{"compound": "amorphous Ga₂O₃ (a-Ga₂O₃)", "system": "Ga atom (bonded to 4 O; 3.98 Å from the defect) at an O vacancy (charge 0; the missing O was bonded to 3 Ga; nearest metals Ga at 1.5 Å, Ga at 1.7 Å, Ga at 2.2 Å, Ga at 3.3 Å and Ga at 3.5 Å)", "method": "DFT (r2SCAN)", "remark": "not checked against measurements; a learned potential made the glass; with the core hole its sign may differ", "initial-state Ga 1s binding-energy shift (relative to its element's mean in the defect-free film) [eV]": 0.04, "initial-state Ga 1s binding-energy shift (relative to the same atom without the defect) [eV]": 0.10}
{"compound": "amorphous InGaZnO₄ (a-InGaZnO₄)", "system": "Ga atom (bonded to 5 O; 3.66 Å from the defect) at interstitial H (charge +1; as a hydroxyl; nearest metals Zn at 2.2 Å, In at 2.6 Å, Ga at 2.7 Å, In at 2.8 Å and Ga at 2.9 Å)", "method": "DFT (r2SCAN)", "remark": "not checked against measurements; a learned potential made the glass; without the cell's charged background, about 0.2 eV higher per unit of positive charge; with the core hole its sign may differ", "initial-state Ga 1s binding-energy shift (relative to its element's mean in the defect-free film) [eV]": -0.12, "initial-state Ga 1s binding-energy shift (relative to the same atom without the defect) [eV]": -0.17}